{"compound": "Cs5U2S4ICl8", "space_group": "Immm", "method": "r²SCAN+rVV10", "electron density of states mass [m_e]": 8.0, "effective density of conduction states at 300 K [per cm³]": 5.7e+20, "distance to the next conduction band of its spin [eV]": 0.05, "hole density of states mass [m_e]": 9.7, "effective density of valence states at 300 K [per cm³]": 7.5e+20, "distance to the next valence band of its spin [eV]": 0.10}
{"compound": "PuHI₂", "space_group": "R3m, rhombohedral", "method": "r²SCAN+rVV10", "electron density of states mass [m_e]": 9.1, "effective density of conduction states at 300 K [per cm³]": 6.9e+20, "distance to the next conduction band of its spin [eV]": 0.12, "hole density of states mass [m_e]": 24, "effective density of valence states at 300 K [per cm³]": 3e+21, "distance to the next valence band of its spin [eV]": 0.14}
{"compound": "KBaSiO3(OH)", "space_group": "P21", "method": "r²SCAN", "electron density of states mass [m_e]": 0.49, "effective density of conduction states at 300 K [per cm³]": 8.5e+18, "distance to the next conduction band [eV]": 1.18, "hole mass [m_e]": 4.9, "hole density of states mass [m_e]": 4.6, "effective density of valence states at 300 K [per cm³]": 2.4e+20}
{"compound": "SrNbO₂N", "space_group": "Ima2, orthorhombic", "method": "r²SCAN", "electron density of states mass [m_e]": 0.61, "effective density of conduction states at 300 K [per cm³]": 1.2e+19, "distance to the next conduction band [eV]": 0.41, "hole mass [m_e]": 1.4, "hole density of states mass [m_e]": 4.7, "effective density of valence states at 300 K [per cm³]": 2.6e+20}
{"compound": "BiCrO₃", "space_group": "R3m, rhombohedral", "method": "r²SCAN+U", "electron density of states mass [m_e]": 0.81, "effective density of conduction states at 300 K [per cm³]": 1.8e+19, "distance to the next conduction band of its spin [eV]": 0.59, "hole mass [m_e]": 3.0, "hole density of states mass [m_e]": 9.5, "effective density of valence states at 300 K [per cm³]": 7.4e+20}
{"compound": "ordered Cs₁.₅Rb₀.₅CdCl₄", "space_group": "P-3m1, trigonal", "method": "r²SCAN+rVV10", "electron density of states mass [m_e]": 0.48, "effective density of conduction states at 300 K [per cm³]": 8.2e+18, "distance to the next conduction band [eV]": 1.01, "hole mass [m_e]": 4.4, "hole density of states mass [m_e]": 6.3, "effective density of valence states at 300 K [per cm³]": 4e+20}
{"compound": "Bi2PdZrO6", "space_group": "C2", "method": "r²SCAN", "electron density of states mass [m_e]": 2.5, "effective density of conduction states at 300 K [per cm³]": 1e+20, "distance to the next conduction band [eV]": 1.44, "hole mass [m_e]": 1.6, "hole density of states mass [m_e]": 2.6, "effective density of valence states at 300 K [per cm³]": 1.1e+20}
{"compound": "OsClF₃", "space_group": "P-1, triclinic", "method": "r²SCAN+rVV10", "electron density of states mass [m_e]": 9.4, "effective density of conduction states at 300 K [per cm³]": 7.2e+20, "distance to the next conduction band of its spin [eV]": 0.11, "hole mass [m_e]": 38, "hole density of states mass [m_e]": 22, "effective density of valence states at 300 K [per cm³]": 2.6e+21}
{"compound": "BaMgVF₆", "space_group": "P-31c, trigonal", "method": "r²SCAN+U", "electron density of states mass [m_e]": 0.35, "effective density of conduction states at 300 K [per cm³]": 5.1e+18, "distance to the next conduction band of its spin [eV]": 0.95, "distance to the conduction bottom of the other spin [eV]": 0.20, "hole density of states mass [m_e]": 31, "effective density of valence states at 300 K [per cm³]": 4.2e+21}
{"compound": "Fr₂RbCuF₆", "space_group": "Fm-3m, cubic", "method": "r²SCAN", "electron density of states mass [m_e]": 39, "effective density of conduction states at 300 K [per cm³]": 6e+21, "distance to the next conduction band of its spin [eV]": 0.00, "hole density of states mass [m_e]": 41, "effective density of valence states at 300 K [per cm³]": 6.6e+21, "distance to the next valence band of its spin [eV]": 0.00}
{"compound": "C₃₆H₁₆N₄O₂", "space_group": "P-1, triclinic", "method": "r²SCAN+rVV10", "electron density of states mass [m_e]": 3.6, "effective density of conduction states at 300 K [per cm³]": 1.7e+20, "distance to the next conduction band [eV]": 1.15, "hole mass [m_e]": 2.4, "hole density of states mass [m_e]": 4.6, "effective density of valence states at 300 K [per cm³]": 2.4e+20}
{"compound": "CaY₂O₄", "space_group": "Pnma, orthorhombic", "method": "r²SCAN", "electron density of states mass [m_e]": 0.97, "effective density of conduction states at 300 K [per cm³]": 2.4e+19, "distance to the next conduction band [eV]": 0.34, "hole mass [m_e]": 3.5, "hole density of states mass [m_e]": 3.9, "effective density of valence states at 300 K [per cm³]": 1.9e+20}
{"compound": "C14H15Br2NO", "space_group": "P-1", "method": "r²SCAN+rVV10", "electron density of states mass [m_e]": 5.3, "effective density of conduction states at 300 K [per cm³]": 3.1e+20, "distance to the next conduction band [eV]": 0.09, "hole mass [m_e]": 2.9, "hole density of states mass [m_e]": 2.4, "effective density of valence states at 300 K [per cm³]": 9.5e+19}
{"compound": "K2GeI2Cl2", "space_group": "I4/mmm", "method": "r²SCAN+rVV10", "electron density of states mass [m_e]": 0.77, "effective density of conduction states at 300 K [per cm³]": 1.7e+19, "distance to the next conduction band [eV]": 0.00, "hole mass [m_e]": 0.23, "hole density of states mass [m_e]": 0.79, "effective density of valence states at 300 K [per cm³]": 1.8e+19}
{"compound": "MnAl₂I₂Cl₆", "space_group": "C2/m, monoclinic", "method": "r²SCAN+U+rVV10", "electron density of states mass [m_e]": 13, "effective density of conduction states at 300 K [per cm³]": 1.2e+21, "distance to the next conduction band of its spin [eV]": 0.12, "hole mass [m_e]": 16, "hole density of states mass [m_e]": 11, "effective density of valence states at 300 K [per cm³]": 8.8e+20}
{"compound": "NaInTe", "space_group": "Cmcm, orthorhombic", "method": "r²SCAN+rVV10", "electron density of states mass [m_e]": 0.45, "effective density of conduction states at 300 K [per cm³]": 7.5e+18, "distance to the next conduction band [eV]": 0.55, "hole mass [m_e]": 0.098, "hole density of states mass [m_e]": 0.38, "effective density of valence states at 300 K [per cm³]": 5.9e+18}
{"compound": "C₁₇H₂₃Cl₂N₃O₂Zn", "space_group": "P1, triclinic", "method": "r²SCAN+rVV10", "electron density of states mass [m_e]": 6.3, "effective density of conduction states at 300 K [per cm³]": 4e+20, "distance to the next conduction band [eV]": 0.37, "hole mass [m_e]": 5.8, "hole density of states mass [m_e]": 6.5, "effective density of valence states at 300 K [per cm³]": 4.1e+20}
{"compound": "NaTlNbCl₆", "space_group": "P-31c, trigonal", "method": "r²SCAN+rVV10", "electron density of states mass [m_e]": 1.0, "effective density of conduction states at 300 K [per cm³]": 2.5e+19, "distance to the next conduction band of its spin [eV]": 0.07, "distance to the conduction bottom of the other spin [eV]": 0.43, "hole mass [m_e]": 4.0, "hole density of states mass [m_e]": 3.9}
{"compound": "NaTb(SO₄)₂·H₂O", "space_group": "P3₁21, trigonal", "method": "r²SCAN", "electron density of states mass [m_e]": 0.56, "effective density of conduction states at 300 K [per cm³]": 1e+19, "distance to the next conduction band [eV]": 0.46, "hole mass [m_e]": 9.9, "hole density of states mass [m_e]": 18, "effective density of valence states at 300 K [per cm³]": 2e+21}
{"compound": "CsPbPSe₄", "space_group": "Pnma, orthorhombic", "method": "r²SCAN+rVV10", "electron density of states mass [m_e]": 1.6, "effective density of conduction states at 300 K [per cm³]": 5e+19, "distance to the next conduction band [eV]": 0.00, "hole mass [m_e]": 2.5, "hole density of states mass [m_e]": 6.7, "effective density of valence states at 300 K [per cm³]": 4.3e+20}
{"compound": "K₂Tl₂OsO₆", "space_group": "C2/m, monoclinic", "method": "r²SCAN", "electron density of states mass [m_e]": 2.7, "effective density of conduction states at 300 K [per cm³]": 1.1e+20, "distance to the next conduction band [eV]": 0.26, "hole mass [m_e]": 0.33, "hole density of states mass [m_e]": 0.52, "effective density of valence states at 300 K [per cm³]": 9.5e+18}
{"compound": "Mg₂VO₃(PO₄)", "space_group": "Cm, monoclinic", "method": "r²SCAN", "electron density of states mass [m_e]": 12, "effective density of conduction states at 300 K [per cm³]": 1e+21, "distance to the next conduction band [eV]": 0.08, "hole mass [m_e]": 5.8, "hole density of states mass [m_e]": 7.5, "effective density of valence states at 300 K [per cm³]": 5.1e+20}
{"compound": "huntite-type YGa₃(BO₃)₄", "space_group": "R32, rhombohedral", "method": "r²SCAN", "electron density of states mass [m_e]": 0.60, "effective density of conduction states at 300 K [per cm³]": 1.2e+19, "distance to the next conduction band [eV]": 0.54, "hole mass [m_e]": 5.2, "hole density of states mass [m_e]": 7.9, "effective density of valence states at 300 K [per cm³]": 5.6e+20}
{"compound": "KNa₂NpF₆", "space_group": "R3, rhombohedral", "method": "r²SCAN", "electron density of states mass [m_e]": 0.98, "effective density of conduction states at 300 K [per cm³]": 2.4e+19, "distance to the next conduction band of its spin [eV]": 0.28, "distance to the conduction bottom of the other spin [eV]": 0.21, "hole density of states mass [m_e]": 17, "effective density of valence states at 300 K [per cm³]": 1.7e+21}
{"compound": "Tl2Ac2PaS6", "space_group": "C2/m", "method": "r²SCAN+rVV10", "electron density of states mass [m_e]": 2.6, "effective density of conduction states at 300 K [per cm³]": 1.1e+20, "distance to the next conduction band of its spin [eV]": 0.00, "distance to the conduction bottom of the other spin [eV]": 0.14, "hole mass [m_e]": 43, "hole density of states mass [m_e]": 10}
{"compound": "BiPaSi₂O₈", "space_group": "I-4m2, tetragonal", "method": "r²SCAN", "electron density of states mass [m_e]": 23, "effective density of conduction states at 300 K [per cm³]": 2.8e+21, "distance to the next conduction band [eV]": 0.03, "hole mass [m_e]": 0.75, "hole density of states mass [m_e]": 1.7, "effective density of valence states at 300 K [per cm³]": 5.4e+19}
{"compound": "NiFeSi₂O₆", "space_group": "C2/c, monoclinic", "method": "r²SCAN+U", "electron density of states mass [m_e]": 8.8, "effective density of conduction states at 300 K [per cm³]": 6.5e+20, "distance to the next conduction band of its spin [eV]": 0.00, "hole density of states mass [m_e]": 20, "effective density of valence states at 300 K [per cm³]": 2.2e+21, "distance to the next valence band of its spin [eV]": 0.00}
{"compound": "SrFeO₃", "space_group": "P2₁/m, monoclinic", "method": "r²SCAN+U", "electron density of states mass [m_e]": 2.1, "effective density of conduction states at 300 K [per cm³]": 7.9e+19, "distance to the next conduction band of its spin [eV]": 1.99, "hole mass [m_e]": 6.1, "hole density of states mass [m_e]": 9.2, "effective density of valence states at 300 K [per cm³]": 7e+20}
{"compound": "SrHgGa₂Cl₈", "space_group": "R-3, rhombohedral", "method": "r²SCAN+rVV10", "electron density of states mass [m_e]": 0.94, "effective density of conduction states at 300 K [per cm³]": 2.3e+19, "distance to the next conduction band [eV]": 0.43, "hole mass [m_e]": 8.9, "hole density of states mass [m_e]": 15, "effective density of valence states at 300 K [per cm³]": 1.5e+21}
{"compound": "CsSc₂Cl₇", "space_group": "P2₁/m, monoclinic", "method": "r²SCAN+rVV10", "electron density of states mass [m_e]": 3.9, "effective density of conduction states at 300 K [per cm³]": 2e+20, "distance to the next conduction band [eV]": 0.08, "hole mass [m_e]": 9.5, "hole density of states mass [m_e]": 13, "effective density of valence states at 300 K [per cm³]": 1.1e+21}
{"compound": "Cs₂Cu₂MgBr₆", "space_group": "C2/m, monoclinic", "method": "r²SCAN+rVV10", "electron density of states mass [m_e]": 0.29, "effective density of conduction states at 300 K [per cm³]": 3.8e+18, "distance to the next conduction band [eV]": 1.96, "hole mass [m_e]": 4.2, "hole density of states mass [m_e]": 12, "effective density of valence states at 300 K [per cm³]": 1e+21}
{"compound": "C₁₁H₁₇Cl₃O₄", "space_group": "P2₁, monoclinic", "method": "r²SCAN+rVV10", "electron density of states mass [m_e]": 10, "effective density of conduction states at 300 K [per cm³]": 8.5e+20, "distance to the next conduction band [eV]": 0.00, "hole mass [m_e]": 13, "hole density of states mass [m_e]": 9.8, "effective density of valence states at 300 K [per cm³]": 7.6e+20}